DD-r2SCANH predicts that a neutral Ge antisite on the Li site (site 2 of 2) in Li₂PbGeCl₆ [No. 146] (40 atoms/cell) has a theoretical widest gap in the density of states around E_F of 3.814 eV, a theoretical occupied-unoccupied gap of 1.220 eV, a total spin moment per cell of 1 μB and a largest on-site spin moment of 0.114 μB.
optPBE-vdW predicts that Sn₄GeSi₉ [No. 8] has a density of electronic states g(E) within roughly 0.4 eV on either side of the Fermi level of 0.181 states/eV per atom.
MACE-MPA-0 (machine-learned potential) predicts that a neutral Ca antisite on the Sb site in Ca₂BiSbO₆ [No. 146] (40-atom simulation cell, with respect to the elemental phases) has a formation energy of 0.07 eV.
HSE06 gives Cd substituting for In in CuIn [No. 194] (1 out of 12) (remark: doubtful) a density of electronic states g(E) within roughly 0.4 eV on either side of the Fermi level of 0.321 states/eV per atom.
SCAN+rVV10 predicts that ordered Mg₀.₅Cd₀.₅S(010) [No. 59] (7.9 Å thick film) has a conduction band minimum below the vacuum level of 3.98 eV.
TASK predicts that SrY2O4 [Cmcm] has an average electron effective mass of 0.73 m0.
PBEsol gives Y substituting for Sr (site 1 of 2) in SrSn₃ [No. 166] (1 out of 8) a density of electronic states g(E) within roughly 0.4 eV on either side of the Fermi level of 0.469 states/eV per atom.
BLYP gives the (100) surface of LaY4As5 [C2/m] (11.9 Å film) an ionisation energy of 3.36 eV.
HSE06 gives MnFe₈Pt₃ [No. 10] (remark: not the ground state) a density of electronic states g(E) within roughly 0.4 eV on either side of the Fermi level of 0.366 states/eV per atom, a degree of spin polarisation around E_F of -58.03 % and a largest on-site spin moment of 3.968 μB.
MACE-MPA-0 (machine-learned potential) predicts that ordered Mn₂Co₄AlSn₀.₅Si₀.₅ [No. 12] has a ΔH_f of -0.33 eV/atom.
r2SCAN gives Sc₄RhGa₃(110) [No. 123] (9.3 Å thick film) an average nearest-neighbor distance ⟨d_NN⟩ of 2.811 Å, a vertical distance between the film's topmost and bottommost nuclei of 7.232 Å and a closest atom–atom distance of 2.592 Å.
HSE06 gives CaMgAl [No. 189] (remark: doubtful: it includes the strain energy of another functional's geometry) a ΔH_f of -0.17 eV/atom.
PET-OMat-S (machine-learned potential) gives Sn substituting for Zn in Mg₃PtPd₂Zn₃ [No. 189] (1 out of 9) a substitution energy of 0.06 eV.
rev-vdW-DF2 gives BaCa₂Sn(001) [No. 63] (13.5 Å thick film) a density of electronic states g(E) within roughly 0.2 eV on either side of the Fermi level of 1.030 states/eV per atom.
r2SCAN gives ordered Ir₂Si₀.₅Ge₀.₅ [No. 31] a volume of 13.9 Å³/atom.
HSE06 gives a thin film exposing the (100) face of Mn₂Ga₅ (roughly 9 Å in thickness, outermost Ga sites occupied by In) a net spin moment of 0.95 μB per atom.
HSE06 gives Ga₂BP₃ [No. 156] an a of 3.647 Å, a lattice parameter c of 9.053 Å, a mass per unit volume of 3.873 g/cm^3, an average nearest-neighbor distance ⟨d_NN⟩ of 2.163 Å and a closest atom–atom distance of 1.960 Å.
v2-sregTM predicts that Nb₂VC₂(001) [No. 12] (5.5 Å thick film) has a density of electronic states g(E) within roughly 0.2 eV on either side of the Fermi level of 0.746 states/eV per atom.
PBEsol predicts that In6Al2PtO8 [Fm-3m] has an average electron effective mass of 0.16 m0.
HSE06 predicts that Ag substituting for Pt (8-fold site) in Ca₂Pt₆Pd₂P [No. 8] (1 out of 18) has a density of electronic states g(E) within roughly 0.4 eV on either side of the Fermi level of 0.351 states/eV per atom.
SevenNet-l3i5 (machine-learned potential) gives MgCdCu₃Ga [No. 186] an isotropic shear modulus μ (Hill approximation) of 25.07 GPa, a modulus of elasticity (Hill average) of 69.24 GPa, a frequency of the highest optical mode at Γ in the computed cell of 272.1 1/cm, a mixing energy relative to Mg₂Cu₃Ga and Cd₂Cu₃Ga in the P63/mmc structure of -13.80 meV per atom, a Poisson's ratio ν_H in the Hill approximation of 0.381 and a longitudinal sound speed in the polycrystalline material of 4.229 km/s.
HSE06 gives Sr₃Pd₂Sn₃(010) [No. 12] (9.3 Å thick film) a density of electronic states g(E) within roughly 0.2 eV on either side of the Fermi level of 0.537 states/eV per atom.
HSE06 predicts that the (11-20) surface of Si3C [P-6m2] (8.5 Å film) has a theoretical min. direct gap of 0.764 eV.
HSE06 gives the neutral Co vacancy (4-fold site) in Co₉B₂Si₄ [No. 121] (30 atoms/cell) a density of electronic states g(E) within roughly 0.4 eV on either side of the Fermi level of 0.196 states/eV per atom, a degree of spin polarisation around E_F of 5.78 %, a total spin moment per cell of 15.21 μB and a largest on-site spin moment of 1.469 μB.